Simulation summary

## amorphous phase of SiO$_{2}$, reaction Si-O + H2 → Si-H + H-O of one molecule with one Si-O bond, at one 1.62 Å bond picked as typical, with the attacked Si bonded to 4 O, and the leaving O to 2 Si at an angle of 139° to the bond
rev-vdW-DF2 on r2SCAN+rVV10 geometries results
remark: barely checked against measurements; a learned potential made the glass; probably about 0.2 eV too low, to judge by coupled cluster on molecules; the highest of 2 saddles
TS energy (relative to the isolated molecule and bare glass): 2.62 eV
barrier to reaction from the molecule's energetically most favourable state beside the bond: 2.61 eV

## reaction RhCp(CO)2* → RhCp(CO)* + CO* on Rh(111) precovered with 1.3 (Cp) per nm², 1.57 nm² cell
rev-vdW-DF2 results
d(Rh–C) at the transition state for the bond being cleaved: 2.58 angstrom
imaginary frequency of the transition state (magnitude, rigid slab): 122 cm^-1
net charge on the adsorbate at the saddle point (Bader partitioning): -0.24 e
E$_{ZPE}$(TS) − E$_{ZPE}$(IS): -0.01 eV

## gas-phase reaction TiH4 + H2S → TiH3(SH) + H2
ωB97M-V results
remark: not checked against measurements; the reactants first form a complex; a lower saddle may have been missed; the barrier from the reactants' complex may be much higher
enthalpy of activation, ΔH‡, at T = 298 K for a single step, with separated reactants as the zero of enthalpy: -24.7 kJ/mol
one-step free-energy barrier at T = 298 K and p = 1 bar, measured from the isolated reactants: 8 kJ/mol
one-step free-energy barrier at T = 500 K and p = 1 bar, measured from the isolated reactants: 31 kJ/mol
one-step free-energy barrier at T = 700 K and p = 1 bar, measured from the isolated reactants: 54 kJ/mol
activation entropy at 298 K and 1 bar for a single step, relative to separated reactants: -111 J/(mol K)

## Si(100)-(2×1), with one H on each dimer atom, band of the C-H stretch of CH2 bonded to C and N (the lower in wavenumber of 2 such; one mode per cell) at the reacting site after the step Si-H* + Hf(NEtMe)4 → Si-NEtMe* + HfH(NEtMe)3, 1.2 nm² cell
r2SCAN+rVV10 results
remark: the product may have lower forms
vibrational frequency in the harmonic approximation: 2912 cm^-1
anharmonic frequency (Morse estimate): 2772 cm^-1
harmonic wavenumber with deuterium substituted for hydrogen: 2123 cm^-1

## bare molybdenum (110) facet, etch step CF4(g) → CF3 (on 3 Mo) + F (on 3 Mo) (CF4 breaking its C-F bond), 1.12 nm² cell
r2SCAN+rVV10 results
F-C separation at the saddle point (bond broken in the reaction): 1.85 angstrom
lower limit of the imaginary vibrational frequency at the transition state: 508 cm^-1

## Sr$_{2}$ZrO$_{4}$ (Ruddlesden-Popper), (001) film at +2% biaxial strain, space group P42/ncm
DD-PBE0 on r2SCAN+rVV10 geometries results
remark: not checked against measurements
calculated band gap: 5.4 eV

## polar o-phase (Pca21) ZrO$_{2}$ (101) film with 8 layers of metal ions and vacuum on both sides, polar axis c, with 3 H2O taken up on each face per 37 Å² cell
r2SCAN+rVV10 results
remark: not checked against measurements; it may have no barrier to the lower form; only metastable
polar displacement ratio u$_{mid}$/u$_{bulk}$ (mid-film component along u$_{bulk}$): 58 %
size of the in-plane polar shift between the cation and anion sublattices in the middle of the film: 0.170 angstrom
relative cation–anion displacement at the centre of the film (positive for cations shifted towards the positive surface): 0.068 angstrom

## aqueous Si–N hydrolysis of the Si(OH)₃-NHSi(OH)₃ cluster model of SiN_x with water as the attacking species, associative mechanism, in pure water, 3 extra water molecules treated explicitly
LC-ωPBE-D3(BJ)/SMD//B3LYP-D4 results
remark: this method missed its lab check; the change with temperature is unreliable; ωB97M-V's Si-N barriers are far below those from measured etch rates
log10(k$_{Eyring}$/s⁻¹) per bond at 80 °C in pure water: 0.8
log10(k$_{Eyring}$/s⁻¹) per bond at 160 °C in pure water: 0.9

## NbN (Fm-3m), in tension along [111], other stresses relaxed
RPBE results
remark: in r2SCAN the structure is unstable, or nearly so, even before it's strained
Cauchy stress at 15% tensile strain: 24.1 GPa
Cauchy stress at 17.5% tensile strain: 30.5 GPa
Cauchy stress at 20% tensile strain: 37.5 GPa
Cauchy stress at 22.5% tensile strain: 44.8 GPa
Cauchy stress at 25% tensile strain: 52.1 GPa
Cauchy stress at 27.5% tensile strain: 58.8 GPa

## perovskite polymorph of BaTiO$_{3}$, (001) film at -1% biaxial strain, space group Cm, pseudocubic axes a ≤ b
PBEsol on r2SCAN+rVV10 geometries results
remark: not checked against measurements; functionals give different space groups
average Born effective charge of O along the a axis: -3.13 e
average Z*$_{bb}$(O): -3.13 e
average c-axis Born charge of oxygen: -2.82 e

## short-circuited Pd(001)/PbTiO$_{3}$(001)/Pd(001) capacitor with a tetragonal P4mm film, 16 cation planes thick, ending in TiO2 below and PbO above, fcc Pd strained to fit the film, abrupt single-domain model, polarized toward the top interface
TASK on r2SCAN+rVV10 geometries results
remark: not checked against measurements
out-of-plane electric field in the film (negative when opposite to the polarization): -2.0 MV/cm

## amorphous In-Ga oxide (In:Ga = 1:5), O atom (bonded to 1 In and 2 Ga; 2.54 Å from the defect) at an O vacancy holding one H (charge +1; as H on metal; the missing O was bonded to 1 In and 3 Ga; nearest metals Ga at 2.0 Å, In at 2.3 Å, Ga at 2.4 Å, Ga at 2.9 Å and In at 3.6 Å)
HSE06 on r2SCAN geometries results
remark: such values missed their lab check; a learned potential made the glass
oxygen-17 quadrupolar coupling C_Q: 4.75 MHz

## gaseous Ru(PhEt)(dmbd), name: (2,3-dimethylbutadiene)(ethylbenzene)ruthenium
B2GP-PLYP-D3(BJ)//ωB97X-D3(BJ) results
remark: not checked against measurements; the ion is at best metastable
adiabatic electron affinity: -0.76 eV
anion VDE: 0.06 eV

## clean (110) surface of tungsten, reaction MoF6 → MoF5* + F* at a full inhibitor layer of trimethoxy(propyl)silane (bound by Si(nPr)(OMe)3 → SiC5H13O2* + CH2O* + ½ H2; 2.0 per nm²), less one molecule per cell,, 1.48 nm² cell
r2SCAN+rVV10 results
remark: not checked against measurements; from a constrained structure, not a true saddle; other bonds change too; the reference layer relaxed to a lower form
saddle-point energy relative to the isolated reactants: -4.06 eV
E$_{TS}$ − E$_{IS}$, with the adsorbed state as initial state (IS): 0.12 eV
ΔE$_{TS}$, inhibited minus uninhibited surface, each at its best site: -0.82 eV

## gaseous diisopropyltellurium (Te(iPr)2), C atom (bonded to H, 2 C and Te; one of 2 alike), isolated molecule
r2SCAN ΔSCF on r2SCAN+rVV10 geometries results
remark: its lab check passed, but lacked some of these elements
C 1s core-electron binding energy (CEBE) relative to vacuum after calibration to a single measured line: 290.48 eV
C 1s binding energy shift relative to C bonded to 4 H in gas-phase CH$_{4}$: -0.36 eV
C 1s initial-state shift vs. C bound to 4 H in CH$_{4}$(g): 1.38 eV
final-state effect on the C 1s core-electron binding energy shift from C bonded to 4 H in gaseous CH$_{4}$: -1.74 eV

## post-reaction complex of the ligand exchange BCl$_{3}$ + Al(CH$_{3}$)$_{3}$ → BCl$_{2}$CH$_{3}$ + Al(CH$_{3}$)$_{2}$Cl in the gas phase, singlet
ωB97M-V//ωB97X-D3(BJ) results
remark: not checked against measurements
H$_{rel}$ (298 K, separated reactants as zero): -155.5 kJ/mol

## Mo on Ru(0001)-supported pseudomorphic bilayer Au (one adatom)
PBEsol results
remark: not checked against measurements; the added element's arrangement is assumed
minimum activation energy for surface diffusion by hopping: 0.382 eV

## direct dissociation of CF* to adsorbed C and adsorbed F over Ir(111)
rev-vdW-DF2 results
remark: this method missed its lab check
activation barrier relative to the adsorbed reactant: 1.57 eV

## LaPt4In (F-43m), r2SCAN structure
LAK + Boltzmann transport with a constant mean free path results
remark: the same calculation in r2SCAN missed its lab check; the mean Hall coefficient's sign depends on the scattering that is assumed
low-field ordinary Hall constant at 295 K (positive if hole-like): -0.801 ×10⁻¹⁰ m³/C

## β-Ga2O3 (C2/m), N on O's site next to N on O's site, charge +1, spin 1/2, on the O site with 3 Ga at a mean 1.87 Å and the O site with 3 Ga at a mean 1.87 Å, about C2h symmetry, nucleus: Ga with 6 O at 1.93 to 2.08 Å, 3.74 Å from the atom with the most spin, mean of 4 alike
PBEsol on HSE06 geometries results
remark: this charge is never the stable one
⁶⁹Ga quadrupole coupling constant: 11.7 MHz
Voronoi atomic spin population ρ: 0.000 electrons

## isolated neutral V–Fe diatomic system, lowest electronic state found, classical scattering by the repulsive part of the potential, by centre-of-mass energy
scalar-relativistic r2SCAN results
remark: not checked against measurements
MTCS at 100 eV: 2.78 Å²
MTCS at 300 eV: 1.77 Å²
MTCS at 1000 eV: 0.990 Å²
MTCS at 3000 eV: 0.509 Å²

## a free-standing (100) film of 6 cation layers cut from polar orthorhombic (Pca21) Hf0.5Zr0.5O2, polar axis c, Hf and Zr in alternate planes, 1×2 cell, bare, doped with 1 Sr for Hf and 1 O vacancy per 51 Å² cell, dopants in the outermost cation layer at the face with the lower vacuum level before doping
one-shot HSE06 on r2SCAN+rVV10 orbitals and geometries results
remark: not checked against measurements
doping reaction energy (reactant: rock-salt SrO, by-product: monoclinic HfO$_{2}$): -0.677 eV per Sr

## the gas-phase dissociative electron attachment e⁻ + Co(OMe) → Co⁻ + OCH3
ωB97M-V//ωB97X-D3(BJ) results
remark: not checked against measurements; a ground state's spin is unsure; spin-contaminated
thermochemical threshold at 0 K: 2.09 eV

## amorphous Al2O3 with 7.2 OH per nm², reaction EtOH → OEt* + H* (by O-H scission; EtOH = ethanol), 1.11 nm² cell, gas at 10 Pa
transition-state theory on HSE06-D3(BJ)//r2SCAN+rVV10 results
remark: r2SCAN+rVV10 missed its lab check on sticking probabilities; one patch of a glass that a learned potential made; the product can fall back, so it assumes a further step that takes 1 s; the product is barely a minimum; the slab has a lower form; with estimated vibrations
base-10 logarithm of the per-site net rate in s⁻¹ at 150 °C, assuming no competing reactions: -6.8
base-10 logarithm of the per-site net rate in s⁻¹ at 250 °C, assuming no competing reactions: -8.1
base-10 logarithm of the per-site net rate in s⁻¹ at 350 °C, assuming no competing reactions: -9.0
base-10 logarithm of the per-site net rate in s⁻¹ at 450 °C, assuming no competing reactions: -9.6